First-principles data

Formula	Symmetry	Case	Functional	Calculated smallest direct gap [eV]
ZrGeSi2O8	No. 12	at a pressure of 8 GPa	GW (G0W0 from PBE)	5.115